Calculated properties

- Sr2ScAu4Ga3 (P-4m2): r²SCAN shear modulus G 25.2 GPa, modulus of elasticity 68.0 GPa, Poisson's ratio ν 0.35, mass density 9.14 g/cm³, bulk modulus under hydrostatic loading 75.6 GPa, universal anisotropic index 0.35